Simulation summary

When the reaction TiBr* → Ti* + Br* on Al-terminated Al3Ti(110) precovered with 5.7 Al(CH3) per nm² (in-plane cell area 1.4 nm²) is calculated with RPBE//rev-vdW-DF2 (remark: the layer rearranges into a lower form than its reference; the layer has a lower arrangement that the search missed; the barrier may be too high, as the path starts above the reactants' lowest state; the saddle has no imaginary mode on a rigid slab; counts from the reactant's rearranged layer; the top may be too high, as its layer is in a higher form than the reactant's; the search may have missed a lower arrangement of the layer), the transition-state energy relative to the adsorbed reactant is 1.68 eV.
When a Ge atom (bonded to 3 Si at 2.40 to 2.66 Å and 1 Ge at 2.45 Å; 2.1 Å from the defect's centre; 6.6 Å into the Si0.5Ge0.5 from the interface) at a Ge vacancy (charge -2; 7.8 Å into the Si0.5Ge0.5 from the interface) in a stack of epi-Si0.5Ge0.5 on (001) Si with no strain relaxation is calculated with r²SCAN ΔSCF on HSE06 geometries (remark: atoms' shifts narrowly missed their lab check; one small model of the interface), the Ge 2p core-level shift relative to the same atom in the defect-free structure is -0.85 eV.
We ran HSE06 on an In vacancy near the Al2O3/InP(001) interface with In termination (3.5 Å into the InP from interface 1, the upper cation-terminated (001) face of InP against Al2O3, at a site bonded to 4 P, Fermi level at the VBM of InP, against tetragonal In) (remark: one site in one model; a hybrid's energy for a metal is a doubtful reference; not checked against measurements) and found that its defect formation energy E_f for q = -2 is 5.78 eV and its defect formation energy E_f for q = -3 is 6.86 eV.
When a complex of Hf substituting for Al and La substituting for Al in corundum (alumina) (charge +2, spin 1/2, about C1 symmetry, nucleus: O with 4 Al at 1.83 to 1.97 Å, 2.73 Å from the atom with the most spin) is calculated with PBEsol on HSE06 geometries, the isotropic hyperfine parameter a for ¹⁷O is -2.54 MHz, the ¹⁷O dipolar hyperfine coupling T (A∥ = a_iso + 2T) is -5.84 MHz, the ¹⁷O quadrupolar coupling constant C_Q is 1.90 MHz and the atomic spin population (Voronoi partitioning) is 0.035 electrons.
We ran harmonic transition-state theory on RPBE//rev-vdW-DF2 on SiH3CH3* → SiH2CH3* + H* on the Ni-terminated δ-Ni2Si(100) surface (b < a < c setting) with 5.7 Cl/nm² preadsorbed (in-plane cell area 1.05 nm²) (remark: the layer rearranges into a higher form than its reference, and a lower one may exist; the saddle is mainly another motion than the bond's breaking) and found that its log10 of the reverse rate coefficient in s⁻¹ per surface site at 300 °C, for unit coverages of the reacting species is 8.2.
When an ordered monolayer of the thiol C11H22S (R-SH → RS* + H*, R = undec-10-enyl, H* on a surface anion) on bare rutile TiO2(110) is calculated with rev-vdW-DF2 (remark: not checked against measurements; sensitive to the slab's thickness; a small difference, which magnifies errors; at one density or more, not every molecule is bonded to the surface; at one density or more, protons moved, so the layer isn't quite the equation's product), the reaction energy ΔE_r per molecule inserted into the monolayer (from 3.49 to 5.23 molecules/nm², negative if downhill) is -0.9 eV.
When F on O's site next to Zr on Y's site in cubic Y2O3 (space group Ia-3) (charge -1, spin 1/2, on the Y site with 6 O at a mean 2.28 Å, about C1 symmetry, nucleus: Y with 6 O at 2.23 to 2.36 Å, 3.76 Å from the atom with the most spin) is calculated with DD-PBE0 on HSE06 geometries (remark: hardly checked against measurements for such a metal; the orbital term is left out, and may be large; the isotropic part lacks core polarization), the isotropic part of the ⁸⁹Y hyperfine tensor is -18.0 MHz and the ⁸⁹Y dipolar hyperfine coupling constant T (A∥ = A_iso + 2T) is -2.52 MHz.
We ran r²SCAN + one-dimensional multiphonon theory with HSE06 coupling on an Al-on-N antisite defect in wurtzite aluminum nitride (space group P63mc) (total magnetization (μB): 0 for q = +4, 1 for q = +3) (remark: the same atoms are lower as another defect; one charge is never the lowest (negative U); an unsure charge correction; one vibration describes it poorly; the repulsion is overstated; such values missed their lab check badly, and real capture can be far faster) and found that its direct multiphonon-emission cross section for valence-band hole capture at 300 K, q = +3 is 4.6e-24 cm².
We ran HSE06 on Mg on In's site next to Mo on In's site in bixbyite In2O3 (space group Ia-3) (charge +1, spin 1/2, on the In site with 6 O at a mean 2.18 Å and the In site with 6 O at a mean 2.19 Å, about C1 symmetry, nucleus: In with 6 O at 2.12 to 2.29 Å, 3.34 Å from the atom with the most spin) (remark: the isotropic part lacks core polarization) and found that its principal ¹¹⁵In hyperfine coupling constant of smallest magnitude is 230 MHz, its intermediate-magnitude principal value of the ¹¹⁵In hyperfine tensor is 231 MHz and its largest-magnitude principal value of the ¹¹⁵In hyperfine tensor is 247 MHz.
When wurtzite ZnS alloyed with Ca at 25% of the cation sites (stress-free, Zn36Ca12S48 SQS supercell, one configuration) is calculated with r2SCAN (remark: not checked against measurements), the ε_11^S (static, ⊥ c) is 8.83, the static dielectric constant parallel to c at constant strain, ε_∥^S is 10.09, the ε_∞ perpendicular to c is 4.96 and the ε_∞ parallel to c is 5.04.
When a-In-Ga-O (cation ratio In:Ga = 1:2) (melt-quench model no. 5, without defects) is calculated with LAK ΔSCF on r²SCAN geometries (remark: such values missed their lab check; a learned potential made the glass), the Δ(ΔBE) vs. crystalline In2O3 (mean O 1s BE minus mean In 3d BE) is 0.10 eV and the offset of the mean oxygen 1s minus gallium 2p binding-energy difference from the crystalline beta-Ga2O3 value is -0.27 eV.
When a C atom (bonded to 2 H and 2 C; one of 2 alike) of gaseous tetrahydrofuran (THF) (isolated, in vacuum) is calculated with CCSD(T) with a fixed core hole on r²SCAN+rVV10 geometries, the ΔE_B(C 1s) relative to C bound to 4 H in CH4(g) is -0.05 eV.